SbB₃O₆ [#5] by r2SCAN+D4 → density 3.85 g/cm³, energy above competing phases -26 meV/atom